First-principles data

compound; space group; method; electronic DOS at the Fermi energy [per eV per atom]
Sc6SiP2Se3; C2/m; DFT (r2SCAN); 0.33